a 5-atom Ag cluster on TiN(111), with a full layer of F in the places of the next N, unreacted with the surface; GGA-PBEsol (remark: the same calculation in r2SCAN+rVV10 missed its lab check; a larger cell may hold a lower, longer shape; the program warned about an electronic state; an idealized termination); energy of the heaped or upright form less the flat-lying form -0.03 eV
zinc-blende BP in F-43m, substitutional Sn impurity at the P site, charge -1, no free-carrier scattering, 1e20 defects/cm³; PBEsol (partly with r²SCAN force constants) + T-matrix and Boltzmann transport (remark: the same calculation in r2SCAN missed its lab check on dopants that give free carriers); κph at 300 K for a 20 nm phonon-boundary scattering length 26.6 W/mK; κph at 300 K for a 100 nm phonon-boundary scattering length 58.0 W/mK; κph at 300 K for a 1000 nm phonon-boundary scattering length 91.6 W/mK